First-principles data

RbAu3Tl4 (P4/mmm) was studied in DFT-r2SCAN, where its absorption cross section per unit volume of a small sphere in water from 400 to 700 nm equals 20 μm²/μm³ and its absorption cross section per unit volume of a small sphere in water from 700 to 1350 nm equals 7.2 μm²/μm³.
Within DFT-r2SCAN, SnRu2P (Pmmn) is found to have an absorption cross section per unit volume of a small sphere in water from 400 to 700 nm of 13 μm²/μm³ and an absorption cross section per unit volume of a small sphere in water from 700 to 1350 nm of 6.2 μm²/μm³.
Cu2Pd3Sr3 (Cmcm) was studied in DFT-r2SCAN, where its absorption cross section per unit volume of a small sphere in water from 400 to 700 nm equals 23 μm²/μm³ and its absorption cross section per unit volume of a small sphere in water from 700 to 1350 nm equals 8.6 μm²/μm³.
SnGaCa2N (P21/m) was studied in DFT-r2SCAN, where its absorption cross section per unit volume of a small sphere in water from 400 to 700 nm equals 11 μm²/μm³ and its absorption cross section per unit volume of a small sphere in water from 700 to 1350 nm equals 2.7 μm²/μm³.